DFT results

With r2SCAN, we obtain for Sc₂Co₂GeSi (P4mm) a volume per atom of 15 Å³ per atom.